Simulation summary

RPBE gives Mo at the (10-13)[1-210] symmetric tilt grain boundary in hcp Ru (one solute atom per 0.67 nm²) (remark: only its sign in r2SCAN was checked against measurements) a Rice-Wang change in the work of separation per solute atom (negative if embrittling) (solute left where the cleavage finds it) of 0.28 eV.
LAK on r2SCAN geometries gives an In atom (neighbours O at 2.13, 2.20, 2.21, 2.23, 2.23 and 2.25 Å; nearest metal Zn at 3.08 Å; 4.31 Å from the defect) at interstitial H (charge 0; as H on metal; nearest metals Zn at 1.7 Å, In at 2.5 Å, Ga at 2.6 Å, In at 2.7 Å and In at 2.7 Å) in amorphous In-Ga-Zn oxide (In:Ga:Zn = 2:1:1) (remark: a learned potential made the glass; the isotropic part lacks core polarization; this form is never the stable one in HSE06) an isotropic ¹¹⁵In hyperfine coupling of -52.4 MHz, a principal ¹¹⁵In hyperfine value (smallest in size) of -50.1 MHz, a principal ¹¹⁵In hyperfine value (middle in size) of -53.2 MHz and a principal ¹¹⁵In hyperfine value (largest in size) of -54.0 MHz.
optB88-vdW//r2SCAN+rVV10 predicts that the reaction O-[C3H9Si]* + Zr(NMe2)4 → O-Zr(NMe2)3* + [C3H9Si]NMe2 (Zr(NMe2)4 = tetrakis(dimethylamido)zirconium) at a full inhibitor layer of (dimethylamino)trimethylsilane (bound by SiMe3(NMe2) + H* → SiC3H9* + C2H7N; 3.0 per nm²), less one molecule per cell, on hydroxylated monoclinic ZrO2(-111), with 4.5 bridging OH per nm² (1.33 nm² cell) (remark: not checked against measurements; the top may be a constrained point on the way into the layer) has a transition-state energy (relative to the separated reactants) of 0.21 eV.
ωB97M-V//ωB97X-D3(BJ) gives gaseous C2HF3 (name: trifluoroethylene) a vertical ionization energy of 10.34 eV and an adiabatic ionization energy of 9.82 eV.
ωB97X-D3(BJ) gives the pre-reaction complex in the gas-phase reaction of MoF₆ with cyclo[NHSiH₂NHSiH₂] to give Mo(NHSiH₂NHSiH₂F)F₅ (singlet; second reactant: a molecular model of a silazane ring of two Si; surface modeled: silicon nitride) a Mo-F distance (bond that the reaction breaks) of 1.86 Å, a Mo-F Mayer bond order (bond that the reaction breaks) of 0.92, a Si-N distance (bond that the reaction breaks) of 1.81 Å, a Si-N Mayer bond order (bond that the reaction breaks) of 0.85, a Mo-N distance (bond that the reaction forms) of 2.23 Å and a Mo-N Mayer bond order (bond that the reaction forms) of 0.62.
r2SCAN-D4//ωB97X-D3(BJ) gives gas-phase GeHBr fragmenting into GeH and atomic bromine (remark: not checked against measurements) a bond dissociation energy at 0 K of 3.54 eV.
CCSD(T)//ωB97X-D3(BJ) predicts that gaseous SiCpH3 (name: (cyclopentadienyl)silane) (remark: not checked against measurements; the ion is at best metastable) has an adiabatic electron affinity of -0.63 eV and an anion vertical detachment energy of 1.40 eV.
ωB97X-D3(BJ) predicts that gaseous Ir(SiH3)(CO)⁺ (doublet, rearranged, cation of: carbonyl(silyl)iridium) has a zero-point energy of 0.900 eV, a lowest harmonic wavenumber of 104 cm-1 and a highest harmonic wavenumber of 2292 cm-1.